Simulation summary

[r2SCAN] Ru6SiV5 in Cmmm, #65, (010) face, slab thickness = 19.0 Å: DOS near EF (about ±0.2 eV) = 0.945 states/eV per atom
[BEEF-vdW] Mn in Cmcm, (001) surface, 13.1 Å film (remark: doubtful): DOS near EF (about ±0.2 eV) = 1.396 states/eV per atom
[LDA] Ni2SnU2 in P4/mbm, #127, (100) face, slab thickness = 10.0 Å: DOS near EF (about ±0.2 eV) = 1.982 states/eV per atom, spin polarization near the Fermi level = 37.08 %, largest on-site spin moment = 1.059 Bohr magnetons
[HISS] Pd6Cu2Ge in C2/m, (100) surface, 8.0 Å film (remark: doubtful): DOS near EF (about ±0.2 eV) = 0.233 states/eV per atom
[r2SCAN] Ca4Mg5Sc in P4/mmm, (110) surface, 5.4 Å film: DOS near EF (about ±0.2 eV) = 1.001 states/eV per atom
[r2SCAN+D3(BJ)] S4TaW in Pmmn, #59, 2D sheet, N = 3 layers: DOS near EF (about ±0.2 eV) = 0.359 states/eV per atom
[HISS] dimolybdenum carbide in R-3m, #166, (11-20) face, slab thickness = 10.4 Å: DOS near EF (about ±0.2 eV) = 0.526 states/eV per atom
[PBEsol] GeLaRh in I4_1md, #109, (100) face, slab thickness = 8.7 Å: DOS near EF (about ±0.2 eV) = 0.704 states/eV per atom
[PBEsol] As2GaY6 in P-62m, #189: DOS near EF (about ±0.2 eV) = 1.548 states/eV per atom
[r2SCAN+SOC] AlMoTaTi in P4mm, #99: DOS near EF (about ±0.2 eV) = 0.494 states/eV per atom, mean Fermi speed = 3.091 10⁵ m/s
[r2SCAN+rVV10] Cl2Co2O4Sr3 in I4/mmm, #139, (101) face, slab thickness = 7.6 Å: DOS near EF (about ±0.2 eV) = 0.070 states/eV per atom, largest on-site spin moment = 2.396 Bohr magnetons
[r2SCAN] TaWO4, (100) film, about 8 Å thick ({001} on the underlying tetragonal axes), with Nb for the outermost Ta (remark: doubtful: the cells may differ in a second way, such as a distortion that only some of them made, so their differences needn't come from the stated change): DOS near EF (about ±0.2 eV) = 0.247 states/eV per atom